compound, symmetry, functional, remark, ΔE_mix vs. Pm-3m Ca3ZnN and Pm-3m Mg3ZnN [meV per atom]
Ca1 Mg2 N1 Zn1, "P4/mmm, tetragonal", RPA@r2SCAN, doubtful: the cell and its end members may not have kept one structure, 25.68